Simulation summary

compound & space group & system & functional & remark & result \\
\hline
WO3 & P21/c & interstitial C, in the growth that favours it most, with chemical potentials relative to the elements of 0 eV for C & r2SCAN with HSE06 band edges & a lower state may be missing; not checked against measurements & formation energy (charge +4, Fermi level at VBM) -9.04 eV; formation energy (E$_F$ = E$_g$/2) -2.83 eV \\
gallium antimonide & - & iron dopant on a gallium site, optimal growth conditions for doping, Fe at -0.05 eV and Ga at -0.42 eV on a chemical-potential scale where the pure elements are 0 & r2SCAN+rVV10 with HSE06 band edges & an unsure finite-size correction; not checked against measurements & formation energy (charge 0, Fermi level at VBM) 1.36 eV; formation energy (charge -1, Fermi level at VBM) 1.67 eV; formation energy (charge -2, Fermi level at VBM) 2.58 eV; formation energy (charge -3, Fermi level at VBM) 4.31 eV; formation energy (E$_F$ = E$_g$/2) 1.23 eV \\
rutile magnesium fluoride & P4$_2$/mnm & arsenic interstitial, each chemical potential set to the energy per atom of the pure element & HSE06 hybrid DFT & a lower state may be missing; an unsure finite-size correction; not checked against measurements & formation energy (charge +5, Fermi level at VBM) -8.43 eV \\
C & Fd-3m & interstitial Ti, in the growth that favours it most, with chemical potentials relative to the elements of -2.09 eV for Ti & r2SCAN with HSE06 band edges & a lower state may be missing; not checked against measurements & formation energy (charge -2, Fermi level at VBM) 27.38 eV \\